Calculated properties

dissociative electron ionisation of isolated SiCl₂(OH₂) (products: SiCl₂, H₂O⁺, 2 e⁻) / r2SCAN-D4//ωB97X-D3(BJ) (remark: not checked against measurements) / thermochemical threshold at 0 K: 12.85 eV
gas-phase dissociative ionization e⁻ + GeMeI3 → GeI3 + CH3⁺ + 2 e⁻ / B2GP-PLYP-D3(BJ)//ωB97X-D3(BJ) (remark: not checked against measurements) / thermochemical threshold at 0 K: 12.71 eV
reaction PbBr₃(g) + e⁻ → PbBr₂⁺(g) + Br(g) + 2e⁻ / B2GP-PLYP-D3(BJ)//ωB97X-D3(BJ) (remark: not checked against measurements) / thermochemical threshold at 0 K: 10.13 eV
gas-phase dissociative electron attachment e⁻ + IrMeF3 → IrMeF2⁻ + F / ωB97M-V//ωB97X-D3(BJ) (remark: not checked against measurements; a ground state's spin is unsure) / thermochemical threshold at 0 K: 0.48 eV